Calculated properties

According to TASK on r²SCAN geometries, Si3Ge (P-4m2) with C on 2.08% of the Ge sites (2.5×10²⁰ cm⁻³) (ordered alloy, periodic array of neutral dopants, at the undoped r2SCAN lattice, no spin-orbit coupling) (remark: not checked against measurements) has a CB group velocity divided by that of the pristine host, corrected for supercell folding and taken at the level one electron per impurity atom would reach of 0.98, an unfolded CB spectral weight at E_F assuming 1 e⁻ per dopant of 98 %, a site-projected CB weight on C (at the filling level for 1 electron/dopant) of 0.8 % and a host CB weight on the substitution site before doping (at E_F for one electron per dopant) of 0.9 %.
According to LAK on r²SCAN geometries, bulk InAs (F-43m) in which 3.12% of the arsenic sites are occupied by sulfur (impurity density 5.6×10²⁰ cm⁻³) (periodically arranged neutral impurities, cell dimensions from r2SCAN+rVV10 for the undoped crystal, no spin-orbit interaction) (remark: not checked against measurements) has a Fermi velocity relative to that of the undoped band, corrected for supercell zone folding of 0.97, a spectral weight of the unfolded band at the Fermi surface of 89 %, a site-projected band weight on S (Fermi surface) of 1.9 % and a projection of the pristine host band onto the atom the dopant replaces, at the Fermi surface of 1.2 %.
According to HSE06 on r²SCAN geometries, 3C-SiC (space group F-43m) doped with 1.5×10²¹ cm⁻³ Sn occupying 3.12% of the Si sites (periodic dopants in charge state q = 0, undoped lattice parameters from r2SCAN, w/o SOC) (remark: not checked against measurements) has a CB group velocity divided by that of the pristine host, corrected for supercell folding and taken at the level one electron per impurity atom would reach of 0.99, an unfolded CB spectral weight at E_F assuming 1 e⁻ per dopant of 97 %, a site-projected CB weight on Sn (at the filling level for 1 electron/dopant) of 3.2 % and a host CB weight on the substitution site before doping (at E_F for one electron per dopant) of 2.2 %.
According to LAK on r²SCAN geometries, SiGe (F-43m) with Pb on 6.25% of the Si sites (1.5×10²¹ cm⁻³) (ordered alloy, periodic array of neutral dopants, at the undoped r2SCAN lattice, no spin-orbit coupling) (remark: not checked against measurements) has a CB group velocity divided by that of the pristine host, corrected for supercell folding and taken at the level one electron per impurity atom would reach of 1.01, an unfolded CB spectral weight at E_F assuming 1 e⁻ per dopant of 93 %, a site-projected CB weight on Pb (at the filling level for 1 electron/dopant) of 4.6 % and a host CB weight on the substitution site before doping (at E_F for one electron per dopant) of 3.0 %.
At the LAK on r²SCAN geometries level, P6_3mc ZnO with a substitutional Ge_Zn concentration of 5.9×10²⁰ cm⁻³ (1.39% of Zn sites) (periodic dopants in charge state q = 0, undoped lattice parameters from r2SCAN, w/o SOC) (remark: not checked against measurements) shows a Fermi velocity relative to that of the undoped band, corrected for supercell zone folding of 1, a spectral weight of the unfolded band at the Fermi surface of 94 %, a site-projected band weight on Ge (Fermi surface) of 1.8 % and a projection of the pristine host band onto the atom the dopant replaces, at the Fermi surface of 0.6 %.
At the r²SCAN level, P6_3mc GaN with a substitutional Te_N concentration of 6.1×10²⁰ cm⁻³ (1.39% of N sites) (periodic dopants in charge state q = 0, undoped lattice parameters from r2SCAN, w/o SOC) (remark: not checked against measurements) shows a Fermi velocity relative to that of the undoped band, corrected for supercell zone folding of 0.99, a spectral weight of the unfolded band at the Fermi surface of 94 %, a site-projected band weight on Te (Fermi surface) of 0.5 % and a projection of the pristine host band onto the atom the dopant replaces, at the Fermi surface of 0.9 %.
According to r²SCAN, crystalline InAs (F-43m) containing 6.25 Zn_In impurities per hundred In sites (1.1×10²¹ cm⁻³) (periodically arranged neutral impurities, cell dimensions from r2SCAN+rVV10 for the undoped crystal, no spin-orbit interaction) (remark: not checked against measurements) has a Fermi velocity relative to that of the undoped band, corrected for supercell zone folding of 0.99, a spectral weight of the unfolded band at the Fermi surface of 95 %, a site-projected band weight on Zn (Fermi surface) of 3.0 % and a projection of the pristine host band onto the atom the dopant replaces, at the Fermi surface of 1.7 %.
According to LAK on r²SCAN geometries, β-Ga2O3 (C2/m) with Mo on 4.17% of the Ga sites (1.6×10²¹ cm⁻³) (periodic array of neutral dopants, site beside 6 O, at the undoped r2SCAN lattice, no spin-orbit coupling) (remark: not checked against measurements) has a CB group velocity divided by that of the pristine host, corrected for supercell folding and taken at the level one electron per impurity atom would reach of 0.98, an unfolded CB spectral weight at E_F assuming 1 e⁻ per dopant of 97 %, a site-projected CB weight on Mo (at the filling level for 1 electron/dopant) of 0.7 % and a host CB weight on the substitution site before doping (at E_F for one electron per dopant) of 2.1 %.
At the r²SCAN level, Si3Ge:Bi (P-4m2, 4.17% of Si sites, [Bi] = 1.5×10²¹ cm⁻³) (ordered alloy, periodic array of neutral dopants, site beside 2 Si and 2 Ge, at the undoped r2SCAN lattice, site symmetry mm2, no spin-orbit coupling) (remark: not checked against measurements; another form is close in energy, and other methods may prefer it) shows a Fermi velocity relative to that of the undoped band, corrected for supercell zone folding of 0.97, a spectral weight of the unfolded band at the Fermi surface of 86 %, a site-projected band weight on Bi (Fermi surface) of 8.7 % and a projection of the pristine host band onto the atom the dopant replaces, at the Fermi surface of 3.0 %.
At the LAK on r²SCAN geometries level, Si:As (Fd-3m, [As] = 2.3×10²⁰ cm⁻³, 0.463% of Si sites) (periodic dopants in charge state q = 0, undoped lattice parameters from r2SCAN, w/o SOC) (remark: not checked against measurements) shows a Fermi velocity relative to that of the undoped band, corrected for supercell zone folding of 0.95, a spectral weight of the unfolded band at the Fermi surface of 95 %, a site-projected band weight on As (Fermi surface) of 2.9 % and a projection of the pristine host band onto the atom the dopant replaces, at the Fermi surface of 0.5 %.
According to LAK on r²SCAN geometries, heavily silicon-doped In2O3 (Ia-3) with 6.25% indium-site substitution (1.9×10²¹ cm⁻³) (uncharged dopants in a regular array, each next to 6 oxygen atoms, r2SCAN lattice as before doping, point symmetry -3 at the dopant, SOC ignored) (remark: not checked against measurements; another form is close in energy, and other methods may prefer it) has a Fermi velocity relative to that of the undoped band, corrected for supercell zone folding of 0.97, a spectral weight of the unfolded band at the Fermi surface of 93 %, a site-projected band weight on Si (Fermi surface) of 1.2 % and a projection of the pristine host band onto the atom the dopant replaces, at the Fermi surface of 3.5 %.
According to LAK on r²SCAN geometries, Si:B (Fd-3m, [B] = 9.2×10²⁰ cm⁻³, 1.85% of Si sites) (periodic dopants in charge state q = 0, undoped lattice parameters from r2SCAN, w/o SOC) (remark: not checked against measurements) has a Fermi velocity relative to that of the undoped band, corrected for supercell zone folding of 1, a spectral weight of the unfolded band at the Fermi surface of 99 %, a site-projected band weight on B (Fermi surface) of 2.6 % and a projection of the pristine host band onto the atom the dopant replaces, at the Fermi surface of 1.9 %.
At the HSE06 on r²SCAN geometries level, heavily nitrogen-doped 3C-SiC (F-43m) with 1.56% carbon-site substitution (7.6×10²⁰ cm⁻³) (periodic dopants in charge state q = 0, undoped lattice parameters from r2SCAN, w/o SOC) (remark: not checked against measurements) shows a Fermi velocity relative to that of the undoped band, corrected for supercell zone folding of 1.01, a spectral weight of the unfolded band at the Fermi surface of 97 %, a site-projected band weight on N (Fermi surface) of 1.3 % and a projection of the pristine host band onto the atom the dopant replaces, at the Fermi surface of 0.4 %.
At the LAK on r²SCAN geometries level, crystalline InP (F-43m) containing 6.25 Cd_In impurities per hundred In sites (1.2×10²¹ cm⁻³) (periodically arranged neutral impurities, cell dimensions from r2SCAN+rVV10 for the undoped crystal, no spin-orbit interaction) (remark: not checked against measurements) shows a Fermi velocity relative to that of the undoped band, corrected for supercell zone folding of 0.99, a spectral weight of the unfolded band at the Fermi surface of 83 %, a site-projected band weight on Cd (Fermi surface) of 5.2 % and a projection of the pristine host band onto the atom the dopant replaces, at the Fermi surface of 1.7 %.
According to HSE06 on r²SCAN geometries, bulk SiGe (F-43m) in which 3.12% of the silicon sites are occupied by boron (impurity density 7.3×10²⁰ cm⁻³) (ordered alloy supercell, periodic charge-neutral doping, pristine r2SCAN lattice constants, SOC not included) (remark: not checked against measurements) has a Fermi velocity relative to that of the undoped band, corrected for supercell zone folding of 1, a spectral weight of the unfolded band at the Fermi surface of 99 %, a site-projected band weight on B (Fermi surface) of 1.7 % and a projection of the pristine host band onto the atom the dopant replaces, at the Fermi surface of 1.3 %.
At the TASK on r²SCAN geometries level, 4H-SiC:Sn (P63mc, [Sn] = 1.3×10²¹ cm⁻³, 2.78% of C sites) (neutral dopants periodically arranged on hexagonal sites (4 Si neighbors, symmetry 3m), undoped lattice constants from r2SCAN, SOC omitted) (remark: not checked against measurements; another form is close in energy, and other methods may prefer it) shows a CB group velocity divided by that of the pristine host, corrected for supercell folding and taken at the level one electron per impurity atom would reach of 0.98, an unfolded CB spectral weight at E_F assuming 1 e⁻ per dopant of 80 %, a site-projected CB weight on Sn (at the filling level for 1 electron/dopant) of 4.6 % and a host CB weight on the substitution site before doping (at E_F for one electron per dopant) of 0.7 %.